Simulation summary

Within LAK with a full core hole on r2SCAN geometries, an O atom (neighbours Ga at 1.85 Å (which has 4 O), Zn at 2.10 Å (4 O), Zn at 2.14 Å (5 O), In at 2.22 Å (4 O); 2.32 Å from the defect) at an O vacancy (charge 0; the missing O was bonded to 2 In, 1 Ga and 1 Zn; nearest metals In at 2.0 Å, In at 2.1 Å, Ga at 2.4 Å, Zn at 2.4 Å and In at 3.2 Å) in InGaZnO4 in the amorphous state (smeared by 1 eV, energy axis anchored to the peak position measured for ZnO) (remark: not checked against measurements; a learned potential made the glass) is found to have an oxygen K-edge photoabsorption cross section at peak 1 of 3 of 1.63 Mb, an oxygen K-edge photoabsorption cross section at peak 2 of 3 of 0.49 Mb and an absolute height of the 3rd of 3 oxygen K-edge absorption peaks of 0.49 Mb.